Calculated properties

When CaCrRuP2 in I-4m2 is calculated with r2SCAN + SOC, the MAE per unit volume is 1.28 MJ/m³, the anisotropy energy E_ani is 0.64 meV per magnetic atom, the magnetic anisotropy field HK is 8.3 T, the hardness parameter κ is 3.29, the upper bound on (BH)_max is 30 kJ/m³ and the spin magnetisation is 0.39 T.